First-principles data

## monoclinic Zn₄Ni₂ScY₅ (space group C2/m, No. 12), (001) plane strained biaxially by +3%
DFT (r2SCAN) results
maximum first-shell bond length around scandium: 3.570 Å
out-of-plane strain normal to (001): -2.061 %

## Sc4Ni6SnGe3 (space group Pm), at 1.5 GPa
DFT (r2SCAN) results
maximum first-shell bond length around scandium: 3.108 Å
ΔV/V0: -1.151 %

## monoclinic CuSc₂C₂ (space group C2/m, No. 12), [001] axis strained uniaxially by -3%
DFT (r2SCAN) results
maximum first-shell bond length around scandium: 2.418 Å
average Poisson strain: 0.947 %

## monoclinic Bi₄Sc₂Ba₃ (space group C2/m, No. 12), (100) plane strained biaxially by +0.75%
DFT (r2SCAN) results
maximum first-shell bond length around scandium: 3.021 Å
out-of-plane strain normal to (100): -0.576 %

## B-type scandium oxide (space group C2/m, No. 12), at 3 GPa
hybrid DFT (HSE06) results
maximum first-shell bond length around scandium: 2.351 Å
ΔV/V0: -1.527 %

## monoclinic Al₂GaSc₃N₆ (space group Cm, No. 8), [001] axis strained uniaxially by +1.6%
DFT (r2SCAN) results
maximum first-shell bond length around scandium: 2.485 Å
average Poisson strain: -0.354 %

## monoclinic Cu₆Sc₂Ge (space group C2/m, No. 12), at 6 GPa
DFT (r2SCAN) results
maximum first-shell bond length around scandium: 3.355 Å
ΔV/V0: -4.328 %

## thortveitite-type Sc2Ge2O7 (space group C2/m), at 9 GPa
hybrid DFT (HSE06) results
maximum first-shell bond length around scandium: 2.142 Å
ΔV/V0: -5.312 %

## LaScAl2O6 (space group Imm2)
DFT (r2SCAN) results
maximum first-shell bond length around scandium: 2.182 Å

## orthorhombic AuScBaTe₃ (space group Cmcm, No. 63), (001) plane strained biaxially by -1.6%
hybrid DFT (HSE06) results
maximum first-shell bond length around scandium: 3.038 Å
out-of-plane strain normal to (001): 0.876 %

## Y6ScInN8 (space group C2/m), -1% biaxial strain in the (001) plane
DFT (r2SCAN) results
maximum first-shell bond length around scandium: 2.357 Å
out-of-plane strain normal to (001): 0.548 %

## orthorhombic FeScC₂ (space group Amm2, No. 38), (001) plane strained biaxially by +1.6%
DFT-PBEsol results
maximum first-shell bond length around scandium: 2.858 Å
out-of-plane strain normal to (001): -1.245 %

## monoclinic GaSc₅N₆ (space group C2/m, No. 12), (001) plane strained biaxially by +3%
hybrid DFT (HSE06) results
maximum first-shell bond length around scandium: 2.295 Å
out-of-plane strain normal to (001): -1.226 %

## orthorhombic Al₄AgIrSc₂ (space group Amm2, No. 38), (010) plane strained biaxially by -0.5%
DFT (r2SCAN) results
maximum first-shell bond length around scandium: 3.276 Å
out-of-plane strain normal to (010): 0.407 %

## orthorhombic CuScBaSe₃ (space group Cmcm, No. 63), [100] axis strained uniaxially by +3%
DFT (r2SCAN) results
maximum first-shell bond length around scandium: 2.798 Å
average Poisson strain: -0.740 %

## orthorhombic NiCoSc₆ (space group Pmmm, No. 47), [010] axis strained uniaxially by -1.2%
DFT-PBEsol results
maximum first-shell bond length around scandium: 3.312 Å
average Poisson strain: 0.456 %

## La4Sc4Ge4CN (space group Cmmm), +0.8% uniaxial strain along [100]
DFT (r2SCAN) results
maximum first-shell bond length around scandium: 2.246 Å
average Poisson strain: -0.131 %

## orthorhombic Co₅IrSc₆ (space group Cmmm, No. 65)
DFT-PBEsol results
maximum first-shell bond length around scandium: 3.155 Å

## Sc2S3 (space group Fddd), +1.2% biaxial strain in the (001) plane
hybrid DFT (HSE06) results
maximum first-shell bond length around scandium: 2.637 Å
out-of-plane strain normal to (001): -0.577 %

## orthorhombic Sc₆S₂OSe₆ (space group Imm2, No. 44)
hybrid DFT (HSE06) results
maximum first-shell bond length around scandium: 2.600 Å

## orthorhombic ScTaO₄ (scandium tantalate) (space group Cmmm, No. 65), [010] axis strained uniaxially by +2%
DFT-PBEsol results
maximum first-shell bond length around scandium: 2.198 Å
average Poisson strain: -0.227 %

## orthorhombic Zn₃Cu₂PdSc₂Hf (space group Amm2, No. 38)
DFT (r2SCAN) results
maximum first-shell bond length around scandium: 3.389 Å

## Sc4AsS4 (space group C2/m), +3% uniaxial strain along [100]
DFT (r2SCAN) results
maximum first-shell bond length around scandium: 2.701 Å
average Poisson strain: -0.627 %

## monoclinic Sc₄GeSe₃ (space group P2/c, No. 13), (001) plane strained biaxially by -1%
DFT (r2SCAN) results
maximum first-shell bond length around scandium: 2.822 Å
out-of-plane strain normal to (001): 0.835 %